Relaxed structures from a DFT study of Ir(acac)3 adsorbed on Ir(211) precovered with 1.1 acac per nm²

They can include metastable forms and reference structures, such as a clean host or a free molecule. Learned potentials proposed many of the starting structures, and made any amorphous part.

A slab (C10H14Ir120O4), relaxed in rev-vdW-DF2 with the first 60 atoms held:
148
Lattice="13.643 0 0 -2.7286 13.3674 0 0 0 30" pbc="T T F"
Ir 6.822 0 6
Ir -0.273 1.337 6
Ir 6.276 2.674 6
Ir -0.819 4.01 6
Ir 5.73 5.347 6
Ir -1.364 6.684 6
Ir 5.184 8.02 6
Ir -1.91 9.357 6
Ir 4.639 10.694 6
Ir -2.456 12.031 6
Ir 2.183 0.446 6.788
Ir 8.732 1.782 6.788
Ir 1.637 3.119 6.788
Ir 8.186 4.456 6.788
Ir 1.091 5.792 6.788
Ir 7.64 7.129 6.788
Ir 0.546 8.466 6.788
Ir 7.094 9.803 6.788
Ir 0 11.139 6.788
Ir 6.549 12.476 6.788
Ir 11.187 0.891 7.575
Ir 4.093 2.228 7.575
Ir 10.642 3.565 7.575
Ir 3.547 4.901 7.575
Ir 10.096 6.238 7.575
Ir 3.002 7.575 7.575
Ir 9.55 8.912 7.575
Ir 2.456 10.248 7.575
Ir 9.004 11.585 7.575
Ir 1.91 12.922 7.575
Ir 0 0 8.363
Ir 6.549 1.337 8.363
Ir -0.546 2.674 8.363
Ir 6.003 4.01 8.363
Ir -1.091 5.347 8.363
Ir 5.457 6.684 8.363
Ir -1.637 8.02 8.363
Ir 4.912 9.357 8.363
Ir -2.183 10.694 8.363
Ir 4.366 12.031 8.363
Ir 9.004 0.446 9.151
Ir 1.91 1.782 9.151
Ir 8.459 3.119 9.151
Ir 1.364 4.456 9.151
Ir 7.913 5.792 9.151
Ir 0.819 7.129 9.151
Ir 7.367 8.466 9.151
Ir 0.273 9.803 9.151
Ir 6.822 11.139 9.151
Ir -0.273 12.476 9.151
Ir 4.366 0.891 9.938
Ir 10.914 2.228 9.938
Ir 3.82 3.565 9.938
Ir 10.369 4.901 9.938
Ir 3.274 6.238 9.938
Ir 9.823 7.575 9.938
Ir 2.729 8.912 9.938
Ir 9.277 10.248 9.938
Ir 2.183 11.585 9.938
Ir 8.732 12.922 9.938
Ir 6.795 -0.001 10.717
Ir 13.337 1.335 10.723
Ir 6.246 2.672 10.725
Ir 12.798 4.006 10.72
Ir 5.701 5.341 10.72
Ir 12.249 6.672 10.719
Ir 5.155 8.011 10.719
Ir 11.708 9.356 10.716
Ir 4.613 10.69 10.715
Ir 11.161 12.028 10.719
Ir 2.147 0.439 11.458
Ir 8.698 1.775 11.459
Ir 1.605 3.11 11.457
Ir 8.154 4.453 11.458
Ir 1.061 5.79 11.459
Ir 7.607 7.122 11.451
Ir 0.509 8.46 11.454
Ir 7.063 9.8 11.457
Ir -0.023 11.139 11.451
Ir 6.522 12.471 11.452
Ir 11.199 0.854 12.305
Ir 4.107 2.192 12.305
Ir 10.649 3.561 12.264
Ir 3.553 4.897 12.263
Ir 10.101 6.269 12.297
Ir 3.007 7.608 12.298
Ir 9.55 8.914 12.261
Ir 2.455 10.251 12.261
Ir 9.009 11.583 12.299
Ir 1.914 12.922 12.299
Ir 13.637 0.003 13.135
Ir 6.556 1.337 13.137
Ir 13.095 2.673 13.144
Ir 6.004 4.013 13.142
Ir -1.088 5.352 13.14
Ir 5.456 6.678 13.141
Ir -1.636 8.014 13.12
Ir 4.92 9.355 13.13
Ir -2.168 10.694 13.122
Ir 4.361 12.034 13.111
Ir 8.981 0.443 13.78
Ir 1.887 1.783 13.784
Ir 8.431 3.115 13.779
Ir 1.332 4.45 13.777
Ir 7.915 5.802 13.786
Ir 0.825 7.14 13.789
Ir 7.325 8.443 13.762
Ir 0.236 9.783 13.762
Ir 6.763 11.154 13.768
Ir -0.333 12.487 13.767
Ir 10.804 2.232 14.504
Ir 3.71 3.571 14.503
Ir 10.277 4.851 14.505
Ir 3.181 6.186 14.504
Ir 9.193 10.225 14.533
Ir 2.094 11.562 14.534
Ir 4.294 0.884 14.56
Ir 9.739 7.559 14.582
Ir 2.652 8.897 14.585
Ir 8.655 12.915 14.562
H -1.49 10.067 16.285
H 5.067 11.443 16.289
O 10.196 8.284 16.401
O 3.123 9.638 16.398
C 10.061 9.64 16.396
C 2.977 10.993 16.393
O 4.245 0.554 16.63
C 8.685 10.172 16.582
C 1.594 11.51 16.587
O 8.614 12.583 16.634
H 11.161 11.463 16.797
H 4.061 12.828 16.797
H 7.971 9.398 16.892
C 11.282 10.374 16.884
H 0.897 10.726 16.909
C 4.189 11.74 16.882
C 8.442 11.472 17.212
C 1.327 12.81 17.203
H 11.469 10.1 17.938
H 4.369 11.472 17.939
H -0.31 12.529 18.525
H 6.918 11.047 18.635
C 7.925 11.497 18.617
C 0.747 12.842 18.584
H 3.517 0.489 18.995
H 7.866 12.526 18.99
H 1.257 12.129 19.248
H 8.556 10.882 19.276

A slab (C10H14Ir120O4), relaxed in rev-vdW-DF2 with the first 60 atoms held:
148
Lattice="13.643 0 0 -2.7286 13.3674 0 0 0 30" pbc="T T F"
Ir 6.822 0 6
Ir -0.273 1.337 6
Ir 6.276 2.674 6
Ir -0.819 4.01 6
Ir 5.73 5.347 6
Ir -1.364 6.684 6
Ir 5.184 8.02 6
Ir -1.91 9.357 6
Ir 4.639 10.694 6
Ir -2.456 12.031 6
Ir 2.183 0.446 6.788
Ir 8.732 1.782 6.788
Ir 1.637 3.119 6.788
Ir 8.186 4.456 6.788
Ir 1.091 5.792 6.788
Ir 7.64 7.129 6.788
Ir 0.546 8.466 6.788
Ir 7.094 9.803 6.788
Ir 0 11.139 6.788
Ir 6.549 12.476 6.788
Ir 11.187 0.891 7.575
Ir 4.093 2.228 7.575
Ir 10.642 3.565 7.575
Ir 3.547 4.901 7.575
Ir 10.096 6.238 7.575
Ir 3.002 7.575 7.575
Ir 9.55 8.912 7.575
Ir 2.456 10.248 7.575
Ir 9.004 11.585 7.575
Ir 1.91 12.922 7.575
Ir 0 0 8.363
Ir 6.549 1.337 8.363
Ir -0.546 2.674 8.363
Ir 6.003 4.01 8.363
Ir -1.091 5.347 8.363
Ir 5.457 6.684 8.363
Ir -1.637 8.02 8.363
Ir 4.912 9.357 8.363
Ir -2.183 10.694 8.363
Ir 4.366 12.031 8.363
Ir 9.004 0.446 9.151
Ir 1.91 1.782 9.151
Ir 8.459 3.119 9.151
Ir 1.364 4.456 9.151
Ir 7.913 5.792 9.151
Ir 0.819 7.129 9.151
Ir 7.367 8.466 9.151
Ir 0.273 9.803 9.151
Ir 6.822 11.139 9.151
Ir -0.273 12.476 9.151
Ir 4.366 0.891 9.938
Ir 10.914 2.228 9.938
Ir 3.82 3.565 9.938
Ir 10.369 4.901 9.938
Ir 3.274 6.238 9.938
Ir 9.823 7.575 9.938
Ir 2.729 8.912 9.938
Ir 9.277 10.248 9.938
Ir 2.183 11.585 9.938
Ir 8.732 12.922 9.938
Ir 13.338 1.335 10.725
Ir 6.253 2.672 10.715
Ir 12.795 4.004 10.72
Ir 5.704 5.344 10.719
Ir 12.249 6.674 10.718
Ir 5.152 8.019 10.725
Ir 11.71 9.356 10.715
Ir 4.609 10.688 10.72
Ir 11.162 12.028 10.719
Ir 4.063 13.357 10.718
Ir 2.146 0.441 11.453
Ir 8.697 1.773 11.46
Ir 1.608 3.116 11.454
Ir 8.161 4.457 11.454
Ir 1.06 5.783 11.456
Ir 7.603 7.125 11.454
Ir 0.511 8.457 11.46
Ir 7.065 9.8 11.454
Ir -0.025 11.14 11.454
Ir 6.517 12.467 11.456
Ir 11.2 0.854 12.305
Ir 4.095 2.232 12.262
Ir 10.646 3.561 12.262
Ir 3.553 4.9 12.298
Ir 10.1 6.272 12.297
Ir 3.014 7.537 12.305
Ir 9.552 8.916 12.262
Ir 2.46 10.245 12.262
Ir 9.01 11.583 12.299
Ir 1.914 12.955 12.297
Ir 6.55 1.338 13.12
Ir 6.016 4.015 13.113
Ir 12.537 5.35 13.138
Ir 5.464 6.675 13.138
Ir -1.636 8.021 13.119
Ir -2.17 10.698 13.113
Ir 4.351 12.034 13.138
Ir -2.722 13.359 13.137
Ir -0.541 2.67 13.155
Ir 4.916 9.354 13.155
Ir 8.98 0.445 13.783
Ir 1.87 1.762 13.762
Ir 8.434 3.116 13.778
Ir 1.298 4.468 13.768
Ir 7.919 5.799 13.786
Ir 0.795 7.129 13.783
Ir 7.327 8.446 13.763
Ir 0.249 9.8 13.778
Ir 6.756 11.152 13.768
Ir -0.266 12.483 13.786
Ir 10.807 2.233 14.503
Ir 3.733 3.543 14.533
Ir 10.277 4.851 14.507
Ir 2.621 8.917 14.503
Ir 9.191 10.227 14.533
Ir 2.091 11.534 14.507
Ir 4.282 0.877 14.584
Ir 3.2 6.23 14.558
Ir 9.739 7.56 14.584
Ir 8.657 12.914 14.558
H 6.698 3.381 16.306
H -1.484 10.056 16.302
O 4.727 1.602 16.404
C 4.599 2.959 16.401
O 10.184 8.283 16.405
C 10.059 9.641 16.401
C 3.223 3.493 16.581
O 3.162 5.904 16.629
C 8.686 10.179 16.582
O 8.626 12.59 16.63
H 5.704 4.779 16.802
H 11.171 11.458 16.797
H 2.506 2.721 16.89
C 5.819 3.691 16.89
H 7.966 9.411 16.893
C 11.283 10.369 16.887
C 2.976 4.795 17.205
C 8.448 11.482 17.209
H 5.999 3.424 17.947
H 11.463 10.103 17.944
H 1.371 4.512 18.564
C 2.428 4.828 18.598
H 6.867 11.188 18.595
C 7.921 11.516 18.61
H 2.476 5.843 19.007
H 7.966 12.534 19.014
H 2.957 4.118 19.25
H 8.467 10.814 19.256

A slab (C10H14Ir120O4), relaxed in rev-vdW-DF2 with the first 60 atoms held:
148
Lattice="13.643 0 0 -2.7286 13.3674 0 0 0 30" pbc="T T F"
Ir 6.822 0 6
Ir -0.273 1.337 6
Ir 6.276 2.674 6
Ir -0.819 4.01 6
Ir 5.73 5.347 6
Ir -1.364 6.684 6
Ir 5.184 8.02 6
Ir -1.91 9.357 6
Ir 4.639 10.694 6
Ir -2.456 12.031 6
Ir 2.183 0.446 6.788
Ir 8.732 1.782 6.788
Ir 1.637 3.119 6.788
Ir 8.186 4.456 6.788
Ir 1.091 5.792 6.788
Ir 7.64 7.129 6.788
Ir 0.546 8.466 6.788
Ir 7.094 9.803 6.788
Ir 0 11.139 6.788
Ir 6.549 12.476 6.788
Ir 11.187 0.891 7.575
Ir 4.093 2.228 7.575
Ir 10.642 3.565 7.575
Ir 3.547 4.901 7.575
Ir 10.096 6.238 7.575
Ir 3.002 7.575 7.575
Ir 9.55 8.912 7.575
Ir 2.456 10.248 7.575
Ir 9.004 11.585 7.575
Ir 1.91 12.922 7.575
Ir 0 0 8.363
Ir 6.549 1.337 8.363
Ir -0.546 2.674 8.363
Ir 6.003 4.01 8.363
Ir -1.091 5.347 8.363
Ir 5.457 6.684 8.363
Ir -1.637 8.02 8.363
Ir 4.912 9.357 8.363
Ir -2.183 10.694 8.363
Ir 4.366 12.031 8.363
Ir 9.004 0.446 9.151
Ir 1.91 1.782 9.151
Ir 8.459 3.119 9.151
Ir 1.364 4.456 9.151
Ir 7.913 5.792 9.151
Ir 0.819 7.129 9.151
Ir 7.367 8.466 9.151
Ir 0.273 9.803 9.151
Ir 6.822 11.139 9.151
Ir -0.273 12.476 9.151
Ir 4.366 0.891 9.938
Ir 10.914 2.228 9.938
Ir 3.82 3.565 9.938
Ir 10.369 4.901 9.938
Ir 3.274 6.238 9.938
Ir 9.823 7.575 9.938
Ir 2.729 8.912 9.938
Ir 9.277 10.248 9.938
Ir 2.183 11.585 9.938
Ir 8.732 12.922 9.938
Ir 13.345 1.333 10.716
Ir 6.246 2.662 10.719
Ir 12.799 4.01 10.72
Ir 5.705 5.345 10.714
Ir 12.246 6.68 10.725
Ir 5.161 8.02 10.719
Ir 11.704 9.352 10.719
Ir 4.606 10.69 10.725
Ir 11.16 12.021 10.719
Ir 4.064 13.364 10.721
Ir 1.609 3.116 11.447
Ir 2.148 0.443 11.462
Ir 8.704 1.779 11.454
Ir 8.149 4.448 11.459
Ir 1.06 5.792 11.457
Ir 7.615 7.123 11.453
Ir 0.512 8.457 11.455
Ir 7.06 9.802 11.46
Ir -0.03 11.13 11.457
Ir 6.514 12.47 11.45
Ir 11.187 0.894 12.261
Ir 4.096 2.261 12.296
Ir 10.648 3.564 12.298
Ir 3.546 4.906 12.261
Ir 10.107 6.201 12.304
Ir 3.009 7.575 12.3
Ir 9.553 8.909 12.262
Ir 2.468 10.21 12.303
Ir 9.012 11.618 12.299
Ir 1.915 12.918 12.264
Ir 0.005 0.004 13.118
Ir -0.538 2.667 13.116
Ir 5.99 4.014 13.117
Ir -1.077 5.343 13.149
Ir 5.466 6.685 13.115
Ir 11.989 8.022 13.142
Ir 4.922 9.36 13.136
Ir -2.184 10.696 13.141
Ir 4.362 12.021 13.144
Ir 6.554 1.336 13.152
Ir 8.958 0.421 13.759
Ir 1.919 1.796 13.789
Ir 8.395 3.133 13.768
Ir 1.325 4.429 13.76
Ir 7.893 5.795 13.782
Ir 0.756 7.146 13.769
Ir 7.34 8.457 13.775
Ir 0.244 9.802 13.781
Ir 6.828 11.151 13.789
Ir -0.301 12.47 13.779
Ir 4.276 0.84 14.505
Ir 10.82 2.202 14.529
Ir 3.185 6.214 14.532
Ir 9.712 7.581 14.505
Ir 9.185 10.196 14.506
Ir 2.071 11.588 14.502
Ir 3.739 3.549 14.587
Ir 10.299 4.896 14.559
Ir 2.655 8.906 14.559
Ir 8.649 12.909 14.585
H 0.124 2.084 16.325
H 6.145 6.089 16.315
O 11.82 0.276 16.402
C 11.674 1.631 16.402
O 4.192 4.286 16.405
C 4.05 5.643 16.401
C 10.287 2.141 16.576
O 10.22 4.553 16.629
C 2.668 6.161 16.581
O 2.6 8.572 16.628
H 12.745 3.464 16.822
H 5.134 7.474 16.811
H 9.582 1.354 16.875
C 12.88 2.377 16.906
H 1.96 5.379 16.889
C 5.261 6.386 16.897
C 9.997 3.438 17.184
C 2.397 7.46 17.196
H 13.055 2.105 17.962
H 5.437 6.119 17.955
H 8.278 3.184 18.398
C 9.338 3.464 18.529
H 0.73 7.197 18.48
C 1.791 7.492 18.565
H 9.381 4.471 18.959
H 1.838 8.503 18.984
H 9.785 2.727 19.211
H 2.276 6.767 19.235

A slab (C10H14Ir120O4), relaxed in rev-vdW-DF2 with the first 60 atoms held:
148
Lattice="13.643 0 0 -2.7286 13.3674 0 0 0 30" pbc="T T F"
Ir 6.822 0 6
Ir -0.273 1.337 6
Ir 6.276 2.674 6
Ir -0.819 4.01 6
Ir 5.73 5.347 6
Ir -1.364 6.684 6
Ir 5.184 8.02 6
Ir -1.91 9.357 6
Ir 4.639 10.694 6
Ir -2.456 12.031 6
Ir 2.183 0.446 6.788
Ir 8.732 1.782 6.788
Ir 1.637 3.119 6.788
Ir 8.186 4.456 6.788
Ir 1.091 5.792 6.788
Ir 7.64 7.129 6.788
Ir 0.546 8.466 6.788
Ir 7.094 9.803 6.788
Ir 0 11.139 6.788
Ir 6.549 12.476 6.788
Ir 11.187 0.891 7.575
Ir 4.093 2.228 7.575
Ir 10.642 3.565 7.575
Ir 3.547 4.901 7.575
Ir 10.096 6.238 7.575
Ir 3.002 7.575 7.575
Ir 9.55 8.912 7.575
Ir 2.456 10.248 7.575
Ir 9.004 11.585 7.575
Ir 1.91 12.922 7.575
Ir 0 0 8.363
Ir 6.549 1.337 8.363
Ir -0.546 2.674 8.363
Ir 6.003 4.01 8.363
Ir -1.091 5.347 8.363
Ir 5.457 6.684 8.363
Ir -1.637 8.02 8.363
Ir 4.912 9.357 8.363
Ir -2.183 10.694 8.363
Ir 4.366 12.031 8.363
Ir 9.004 0.446 9.151
Ir 1.91 1.782 9.151
Ir 8.459 3.119 9.151
Ir 1.364 4.456 9.151
Ir 7.913 5.792 9.151
Ir 0.819 7.129 9.151
Ir 7.367 8.466 9.151
Ir 0.273 9.803 9.151
Ir 6.822 11.139 9.151
Ir -0.273 12.476 9.151
Ir 4.366 0.891 9.938
Ir 10.914 2.228 9.938
Ir 3.82 3.565 9.938
Ir 10.369 4.901 9.938
Ir 3.274 6.238 9.938
Ir 9.823 7.575 9.938
Ir 2.729 8.912 9.938
Ir 9.277 10.248 9.938
Ir 2.183 11.585 9.938
Ir 8.732 12.922 9.938
Ir 13.345 1.333 10.716
Ir 6.246 2.662 10.719
Ir 12.799 4.01 10.72
Ir 5.705 5.345 10.714
Ir 12.246 6.68 10.725
Ir 5.161 8.02 10.719
Ir 11.704 9.352 10.719
Ir 4.606 10.69 10.725
Ir 11.16 12.021 10.719
Ir 4.064 13.364 10.721
Ir 1.609 3.116 11.447
Ir 2.148 0.443 11.462
Ir 8.704 1.779 11.454
Ir 8.149 4.448 11.459
Ir 1.06 5.792 11.457
Ir 7.615 7.123 11.453
Ir 0.512 8.457 11.456
Ir 7.06 9.802 11.46
Ir -0.03 11.13 11.457
Ir 6.514 12.47 11.451
Ir 11.187 0.894 12.261
Ir 4.096 2.26 12.296
Ir 10.648 3.564 12.298
Ir 3.546 4.906 12.261
Ir 10.107 6.201 12.304
Ir 3.009 7.575 12.3
Ir 9.554 8.909 12.262
Ir 2.468 10.21 12.303
Ir 9.012 11.618 12.299
Ir 1.915 12.918 12.264
Ir 0.005 0.004 13.118
Ir -0.538 2.667 13.116
Ir 5.99 4.014 13.117
Ir -1.077 5.343 13.149
Ir 5.466 6.685 13.115
Ir 11.989 8.022 13.142
Ir 4.922 9.361 13.136
Ir -2.184 10.696 13.141
Ir 4.362 12.022 13.144
Ir 6.554 1.336 13.152
Ir 8.958 0.421 13.759
Ir 1.919 1.796 13.788
Ir 8.395 3.133 13.769
Ir 1.326 4.429 13.76
Ir 7.893 5.795 13.782
Ir 0.757 7.146 13.769
Ir 7.34 8.457 13.775
Ir 0.244 9.802 13.781
Ir 6.828 11.151 13.789
Ir -0.301 12.47 13.779
Ir 4.276 0.84 14.505
Ir 10.821 2.203 14.53
Ir 3.187 6.215 14.533
Ir 9.712 7.581 14.505
Ir 9.185 10.196 14.506
Ir 2.071 11.587 14.502
Ir 3.738 3.549 14.587
Ir 10.299 4.896 14.559
Ir 2.655 8.906 14.559
Ir 8.649 12.909 14.585
H 0.128 2.08 16.323
H 6.152 6.071 16.306
O 11.822 0.275 16.402
C 11.678 1.63 16.401
O 4.19 4.281 16.406
C 4.055 5.638 16.4
C 10.292 2.143 16.577
O 10.226 4.555 16.63
C 2.677 6.166 16.582
O 2.612 8.577 16.628
H 12.752 3.462 16.819
H 5.153 7.464 16.802
H 9.586 1.358 16.878
C 12.885 2.374 16.904
H 1.965 5.391 16.894
C 5.272 6.376 16.891
C 10.008 3.44 17.188
C 2.423 7.468 17.203
H 5.45 6.11 17.948
H 13.061 2.103 17.96
H 8.303 3.182 18.422
C 9.364 3.467 18.54
H 0.804 7.186 18.547
C 1.862 7.501 18.591
H 9.408 4.476 18.966
H 1.906 8.517 19
H 9.822 2.734 19.218
H 2.383 6.791 19.249

A slab (C25H35Ir121O10), relaxed in rev-vdW-DF2 with the first 60 atoms held:
191
Lattice="13.643 0 0 -2.7286 13.3674 0 0 0 32.5" pbc="T T F"
Ir 6.822 0 6
Ir -0.273 1.337 6
Ir 6.276 2.674 6
Ir -0.819 4.01 6
Ir 5.73 5.347 6
Ir -1.364 6.684 6
Ir 5.184 8.02 6
Ir -1.91 9.357 6
Ir 4.639 10.694 6
Ir -2.456 12.031 6
Ir 2.183 0.446 6.788
Ir 8.732 1.782 6.788
Ir 1.637 3.119 6.788
Ir 8.186 4.456 6.788
Ir 1.091 5.792 6.788
Ir 7.64 7.129 6.788
Ir 0.546 8.466 6.788
Ir 7.094 9.803 6.788
Ir 0 11.139 6.788
Ir 6.549 12.476 6.788
Ir 11.187 0.891 7.575
Ir 4.093 2.228 7.575
Ir 10.642 3.565 7.575
Ir 3.547 4.901 7.575
Ir 10.096 6.238 7.575
Ir 3.002 7.575 7.575
Ir 9.55 8.912 7.575
Ir 2.456 10.248 7.575
Ir 9.004 11.585 7.575
Ir 1.91 12.922 7.575
Ir 0 0 8.363
Ir 6.549 1.337 8.363
Ir -0.546 2.674 8.363
Ir 6.003 4.01 8.363
Ir -1.091 5.347 8.363
Ir 5.457 6.684 8.363
Ir -1.637 8.02 8.363
Ir 4.912 9.357 8.363
Ir -2.183 10.694 8.363
Ir 4.366 12.031 8.363
Ir 9.004 0.446 9.151
Ir 1.91 1.782 9.151
Ir 8.459 3.119 9.151
Ir 1.364 4.456 9.151
Ir 7.913 5.792 9.151
Ir 0.819 7.129 9.151
Ir 7.367 8.466 9.151
Ir 0.273 9.803 9.151
Ir 6.822 11.139 9.151
Ir -0.273 12.476 9.151
Ir 4.366 0.891 9.938
Ir 10.914 2.228 9.938
Ir 3.82 3.565 9.938
Ir 10.369 4.901 9.938
Ir 3.274 6.238 9.938
Ir 9.823 7.575 9.938
Ir 2.729 8.912 9.938
Ir 9.277 10.248 9.938
Ir 2.183 11.585 9.938
Ir 8.732 12.922 9.938
Ir 6.796 0.005 10.722
Ir 13.34 1.335 10.71
Ir 6.249 2.67 10.716
Ir 12.792 4.007 10.719
Ir 5.702 5.343 10.721
Ir 12.252 6.681 10.716
Ir 5.154 8.009 10.713
Ir 11.706 9.355 10.716
Ir 4.61 10.689 10.711
Ir 11.149 12.019 10.723
Ir 1.608 3.113 11.449
Ir 8.158 4.452 11.445
Ir 0.523 8.463 11.448
Ir 2.144 0.433 11.456
Ir 8.705 1.785 11.459
Ir 1.058 5.791 11.461
Ir 7.617 7.126 11.456
Ir 7.065 9.8 11.452
Ir -0.037 11.134 11.461
Ir 6.526 12.474 11.452
Ir 11.197 0.897 12.277
Ir 4.096 2.223 12.258
Ir 10.643 3.572 12.335
Ir 3.551 4.926 12.279
Ir 10.101 6.238 12.268
Ir 3.009 7.574 12.326
Ir 9.557 8.919 12.297
Ir 2.458 10.25 12.283
Ir 9.007 11.582 12.346
Ir 1.92 12.891 12.287
Ir -0.539 2.673 13.109
Ir 5.995 4.009 13.14
Ir -1.084 5.352 13.122
Ir 5.47 6.688 13.148
Ir -1.625 8.023 13.119
Ir 4.905 9.355 13.099
Ir 4.374 12.031 13.096
Ir 10.897 13.364 13.084
Ir 6.552 1.341 13.153
Ir -2.167 10.691 13.158
Ir 8.975 0.44 13.739
Ir 1.879 1.769 13.78
Ir 8.427 3.144 13.782
Ir 1.342 4.428 13.758
Ir 7.865 5.764 13.76
Ir 0.805 7.148 13.773
Ir 7.3 8.487 13.764
Ir 0.242 9.792 13.775
Ir 6.813 11.135 13.77
Ir -0.306 12.491 13.774
Ir 4.256 0.9 14.494
Ir 3.726 3.5 14.481
Ir 9.719 7.548 14.53
Ir 2.662 8.904 14.545
Ir 10.845 2.233 14.586
Ir 10.28 4.913 14.582
Ir 3.187 6.19 14.585
Ir 9.216 10.214 14.56
Ir 2.142 11.588 14.606
Ir 8.621 12.895 14.65
H 5.375 11.216 15.973
O 12.922 0.018 16.055
H -1.029 7.708 16.297
O 10.275 0.02 16.372
H 0.978 4.237 16.407
O 10.78 5.678 16.41
H 6.234 6.311 16.373
C 10.572 7.029 16.405
O 3.322 9.621 16.388
C 3.263 11.034 16.353
H 4.562 12.754 16.351
C 10.365 1.356 16.525
C 11.696 2.006 16.546
H -0.248 5.54 16.514
C 12.854 1.147 16.623
C 9.157 7.467 16.585
O 9.058 9.877 16.622
H -1.009 11.281 16.64
C 4.596 11.684 16.598
H 1.239 1.751 16.74
H 3.268 4.651 16.781
H 5.57 4.73 16.804
C 3.146 5.744 16.795
C 2.03 11.654 16.789
H 8.278 1.743 16.852
C 0.682 5.148 16.947
H 8.498 6.642 16.88
C 11.722 7.849 16.924
H 11.473 8.918 16.931
C 1.776 6.173 16.952
H 2.075 12.729 17.01
H 11.766 2.964 17.07
C 5.656 5.771 17.145
C 8.767 8.753 17.139
O 1.406 7.365 17.233
C 9.244 1.961 17.333
C 4.314 6.422 17.298
H -0.304 12.739 17.333
C 0.402 1.546 17.438
H 9.361 3.05 17.416
C 0.933 10.991 17.462
C -0.405 11.657 17.487
H 4.879 11.554 17.654
O 4.311 7.534 17.933
H 11.974 7.526 17.95
H 0.211 2.436 18.048
H 0.479 4.892 18.005
H 6.842 8.648 18.041
H 0.707 0.706 18.077
H 6.206 5.826 18.097
Ir 2.663 8.69 18.075
O 1.019 9.88 18.079
H 9.241 1.511 18.342
C 7.893 8.789 18.358
H -0.938 11.429 18.42
H 7.969 9.772 18.839
H 8.138 7.985 19.066
O 3.814 10.018 19.056
O 2.054 7.722 19.733
C 3.962 9.989 20.333
H 5.879 10.94 20.381
H 4.513 12.045 20.576
C 2.461 8.05 20.908
C 4.893 11.051 20.856
C 3.348 9.092 21.221
H 2.158 6.139 21.824
H 5.007 11.001 21.944
C 1.893 7.19 22.005
H 0.795 7.254 21.989
H 3.586 9.221 22.275
H 2.257 7.49 22.994
